Simulation summary

Crystal & System & Method & Remark & Result \\
\hline
amorphous multicomponent oxide with In, Ga and Zn cations in a mole ratio of 1:3:6 & Zn atom (bonded to 4 O; 2.40 Å from the defect) at interstitial H (charge -1; as H on metal; nearest metals Zn at 1.7 Å, Zn at 1.8 Å, Zn at 1.9 Å, Zn at 2.4 Å and Ga at 3.1 Å) & HSE06 on r2SCAN geometries & such values missed their lab check; a learned potential made the glass; usually not the lowest form at this charge; includes a lasting rearrangement of the glass & quadrupole coupling C_Q of ⁶⁷Zn 18.7 MHz \\
a single Ga adatom on Cu(100) & - & r2SCAN+rVV10 & this method missed its lab check on barriers & hopping diffusion barrier in the easiest direction 0.465 eV; barrier for exchange with a surface atom 0.797 eV \\